AgAlSiSe4 in I-4, No. 82 was studied in DFT (r2SCAN), where its cell length a equals 5.821 angstrom and its cell parameter along the c axis equals 10.23 angstrom.